DFT results

Formula	Space group	System	Theory	Remark	Result
TaRu2	I41/amd	(001) facet, film thickness 12.0 Å	DFT-HSE06	-	N(E) within ~0.2 eV of EF 0.565 states/eV per atom
In2CrTeO8	Cmmm	(010) facet, film thickness 6.9 Å	PBEsol+DMFT	-	max. long-lived d moment (PM state) 2.007 μB; largest instantaneous d-shell magnetic moment 2.345 μB
Cu5Sn	R32	-	DFT-HSE06	-	atomic volume 13.6 Å³ per atom
ScPd4Au	Cmmm	(100) facet, film thickness 6.0 Å	DFT-r2SCAN	-	N(E) within ~0.2 eV of EF 0.444 states/eV per atom
Pd5Ag7	C2/m	-	EAM (force field)	without LO-TO splitting	top zone-centre optical mode 191 cm-1
Sc4AsP2Se	P4/mmm	-	DFT-HSE06	-	atomic volume 19.4 Å³ per atom
WTi2VC4	-	slab model of the (11-20) surface, ~8 Å thick, outermost Ti replaced by Hf	DFT (LDA)	-	work function Φ 3.87 eV
TiRh2Co	C2/m	-	GAM	-	N(E) within ~0.4 eV of EF 1.133 states/eV per atom; spin polarization near EF -55.33 %; highest spin magnetic moment among all atomic sites 1.978 μB